DFT results

TaZrGe₂ in Pmmm by DFT (LDA) (remark: doubtful: it includes the strain energy of another functional's geometry) -> energy of formation -0.36 eV/atom
WSi3O8 in C2 by DFT-PBE (remark: doubtful: it includes the strain energy of another functional's geometry) -> energy of formation -2.39 eV/atom
ZnCdS₂ in P3m1, +1% biaxial strain in the (10-10) plane by Stillinger-Weber (force field) -> energy relative to the unstrained cell 1.974 meV/atom, mean in-plane stress, positive in tension 1.398 GPa
CrTe₂, freestanding sheet, -1.6% uniaxial strain along a shortest lattice vector by DFT-PBE -> work function 5.00 eV
Mo₄Ru₂NbHf in P4/mmm by DFT-r2SCAN -> density 11.21 g/cm³, mean distance to the nearest neighbour 2.734 Å, lattice constant a 4.476 Å, lattice constant c 6.336 Å, mean distance from the Ru site to its 8 nearest neighbours 2.742 Å
NbBiO₄ in Cmmm, at 16 GPa by DFT-PBEsol -> longest distance from O to its first shell of neighbours 2.010 Å, change in volume -7.911 %
InNi₄Ge in P6̄m2 by PET-OMat-S (machine-learned potential) -> volume 12.9 Å³/atom
GaTlMg₂I₈ in Cmmm by DFT-PBEsol -> volume 36.7 Å³/atom